Calculated properties

crystal, space group, case, theory, remark, result
amorphous ternary oxide containing gallium and zinc in a mole ratio of 1 to 5, -, "Zn atom (bonded to 4 O at 1.92 to 1.99 Å), melt-quench model no. 5, without defects", LAK on r²SCAN geometries, such values missed their lab check; a learned potential made the glass, quadrupole coupling C_Q of ⁶⁷Zn 11.0 MHz
"NH₂/NH-terminated β-Si₃N₄(0001) (6.0 NH₂ nm⁻², 6.0 NH nm⁻²)", -, "band of the C-C stretch of CH3 bonded to C (mixed with the wag of CH2 bonded to C and Si; one mode per cell) at the reacting site after the step N-H* + Si(nPr)(OMe)3 → N-Si(nPr)(OMe)2* + MeOH, supercell cross-section 1.5 nm²", r²SCAN+rVV10, the product may have lower forms, mean length of the stretching bonds 1.524 Å; Cartesian force constant between the bond's two atoms (along the bond) 18.3 eV/Å²; share of the named motion in the band 63 %
gas-phase ligand exchange between MoO₂I₂ and Al(C₂H₅)₃ to form MoO₂(C₂H₅)I and Al(C₂H₅)₂I, -, -, CCSD(T)//ωB97X-D3(BJ), not checked against measurements, reaction enthalpy at 298 K -48.9 kJ/mol
pre-reaction complex of the gas-phase ligand exchange GaH₂F + BH₃ → GaH₃ + BH₂F, -, singlet state, PW6B95-D3(BJ)//ωB97X-D3(BJ), not checked against measurements, enthalpy at 298 K relative to the separated reactants -131.2 kJ/mol
adsorbed O₃ on bare Ni(100), -, "coverage 1.04 per nm², reacted: split into 3 × O (on Ni), 2 O-O bonds opened", r²SCAN+rVV10, this method missed its lab check; other products may be lower, reactive adsorption energy from the gas (negative if exothermic) -10.16 eV
m-HfO₂, -, "complex of W substituting for Hf and Sn substituting for Hf (W_Hf–Sn_Hf), in the q = +2 charge state", r2SCAN, such values missed their lab check, "initial-state O 1s binding-energy shift from the perfect crystal (one atom 1.1 Å from the defect's centre) 1.24 eV; initial-state O 1s binding-energy shift from the perfect crystal (one atom 1.5 Å from the defect's centre) 1.00 eV; initial-state O 1s binding-energy shift from the perfect crystal (one atom 2.4 Å from the defect's centre) 1.72 eV; initial-state O 1s binding-energy shift from the perfect crystal (one atom 2.5 Å from the defect's centre) 0.70 eV; initial-state O 1s binding-energy shift from the perfect crystal (mean over 2 atoms 2.8 Å from the defect's centre) 0.50 eV; initial-state O 1s binding-energy shift from the perfect crystal (one atom 3.0 Å from the defect's centre, the lower in value of 2 sorts there) 0.50 eV"
CoSi2, Fm-3m, "randomly placed interstitial C atoms, 12.1 per 100 lattice sites, begun on the site that a DFT search chose, begun with parallel moments, atoms at rest, averaged over directions", r²SCAN + Kubo-Greenwood on PBEsol geometries, not checked against measurements; the interstitials may not be on their most stable site; another site could change it twofold or more; many defects may have changed form on relaxing; some light atoms bonded to each other; not fully relaxed; this functional tends to overestimate metals' moments, residual resistivity of one spin channel alone (spin parallel to the starting moments) 300 μΩ cm; residual resistivity of one spin channel alone (spin antiparallel to the starting moments) 300 μΩ cm
amorphous indium gallium zinc oxide with an atomic ratio of In:Ga:Zn = 2:3:1, -, "O atom (bonded to 1 In, 1 Ga and 2 Zn; 2.62 Å from the defect) at interstitial H (charge +1; as a hydroxyl; nearest metals Ga at 2.5 Å, In at 2.6 Å, Zn at 2.7 Å, In at 2.8 Å and Ga at 2.8 Å)", LAK on r²SCAN geometries, such values missed their lab check; a learned potential made the glass, quadrupole coupling C_Q of ¹⁷O 1.95 MHz
intermediate of the gas-phase ligand exchange NbH3Cp2 + AlH3 → NbH4Cp + AlH2Cp, -, "singlet state, old and new bonds both present", PBE0-D3(BJ)//ωB97X-D3(BJ), not checked against measurements, enthalpy at 298 K relative to the separated reactants -5.3 kJ/mol
reaction Ni(CH2CHCH2)(Cp)* → Ni(CH2CHCH)(Cp)* + H* on Ni/Si-terminated NiSi(111) precovered with 2.6 N(CH3)2 per nm², -, cell cross-section 1.16 nm^2, r²SCAN+rVV10//rev-vdW-DF2, "the same calculation in rev-vdW-DF2 missed its lab check on clean surfaces' barriers; the layer rearranges into a higher form than its reference, and a lower one may exist; the barrier may be too low, as DFT didn't follow the whole path; any barrier to entering the layer is left out", energy of the transition state relative to the gas-phase reactant -0.16 eV
Ge-doped cubic BN (F-43m) with 1.56% of the B sites substituted (1.3×10²¹ cm⁻³), -, "periodically repeated neutral dopants, lattice constants fixed at the undoped r2SCAN values", r2SCAN, the same calculation in HSE06 missed its lab check, change from spin-orbit coupling in the optical effective mass (undoped host with as many electrons in rigid bands) 0.0 %
amorphous SiO₂ with 4.1 OH groups/nm², -, "Cl atom (in Cl3Nb; bonded to Nb; accepting an H bond from O; Cl-Nb 2.34 Å; one of 2 alike) of the adsorbed product of the step O-H* + O-NbCl4* → (O)2NbCl3* + HCl (earlier: NbCl5 binds at O-H and loses Cl as HCl), coverage 0.69 × 10¹⁴ cm⁻²", r²SCAN on r²SCAN+rVV10 geometries, "one small patch, and a learned potential made the glass; the surface is metastable, as it has a lower form; the product may have lower forms", "Bader charge of Cl (ground state) -0.54 e; Bader charge of Cl (with the core hole, counting its charge) 0.10 e; adsorbate's gain of Bader electrons with the core hole (which overstates the charge transfer) 0.22; range of the initial-state Cl 2p3/2 shifts over the like atoms (highest less lowest) 0.35 eV"